Simulation summary

Within CHGNet 0.3.0 (machine-learned potential), InGa2N3 in I-4m2 (-2% biaxial strain in the (001) plane) is found to have a volume of 13 Å³ per atom.
ordered Si$_{0.125}$Ge$_{0.875}$ in Amm2 (+2% strain applied along the [010] axis) was studied in DFT-PBE, where its volume equals 24 Å³ per atom.
ZnMnTe2 in Cm was studied in PET-OMat-S+D3(BJ) (machine-learned potential), where its volume equals 29 Å³ per atom.
ordered Hg$_{0.5}$Zn$_{0.5}$Te in P3m1 was studied in DFT-PBE, where its volume equals 33 Å³ per atom.